Computed values

At the PBEsol level, intermetallic PtAl$_5$ in C2/m shows a polycrystalline longitudinal sound velocity of 5.550 km/s, a transverse acoustic velocity v$_T$ in polycrystalline form of 2.942 km/s and a Debye temperature from elastic constants of 394.1 K. According to r2SCAN, intermetallic Rh$_2$CdCu$_3$ in Cmmm has a density of states within about 0.2 eV of the Fermi energy of 0.959 states/eV per atom. At the BEEF-vdW level, At$_6$H$_3$LaSc$_2$ in Cm (remark: doubtful) shows an electron effective mass of 1.38 m0. At the B1WC level, intermetallic LiVCoAl in F-43m ((001) biaxial strain, ε = -1.2%) shows a computed smallest valence-to-conduction band gap at the same k-point of 1.499 eV, a strain energy of 3.427 meV per atom and a ⟨σ$_∥$⟩ (tension positive) of -3.815 GPa. According to HSE06, intermetallic Mg$_2$Y$_3$Al in P-3m1 (remark: without LO-TO splitting) has a highest Γ-point phonon frequency of 241 cm^-1. At the TM level, intermetallic AlPt$_2$Zn$_2$Ga$_2$ in R-3m (in the unit cell of MgPt$_2$Zn$_2$Ga$_2$) shows a density of states within about 0.2 eV of the Fermi energy of 0.329 states/eV per atom. At the HSE06 level, ordered In$_{0.75}$Ga$_{0.25}$As$_{0.75}$Sb$_{0.25}$ in R3m shows a heat of formation of -0.33 eV per atom. According to HISS+SOC, tungsten tantalum nitride (W$_3$TaN$_4$) in Pm has a density of states within about 0.2 eV of the Fermi energy of 0.356 states/eV per atom.